At the r2SCAN+rVV10 on r2SCAN geometries level, brittle cleavage along a (0001) sheet of Ta solutes occupying Ru lattice sites in Ru [P6_3/mmc] (Γ_Ta = 15.79 nm⁻² (1 per primitive 2D cell), cell charge q = 0, cleaved between atomic planes spaced by 2.13 Å) (remark: the same calculation in r2SCAN missed its lab check; may be of another magnetic state) shows a change in relaxed work of separation per Ta atom (bulk-to-surface segregation energy, negative if embrittling) of 0.02 eV and a change in relaxed work of separation ΔW_sep/W_sep,0 relative to the pure crystal of 1.0 %.